Calculated properties

We ran DFT-r2SCAN on Mg3MnNi8 (space group #160) and found that its (ρλ)_max (worst transport axis) is 13.5 ×10⁻¹⁶ Ω m² and its current spin polarization is 59 %.
When Ni7Rh2Cu (space group #2) is calculated with DFT-r2SCAN, the (ρλ)_max (worst transport axis) is 13.3 ×10⁻¹⁶ Ω m² and the current spin polarization is 49 %.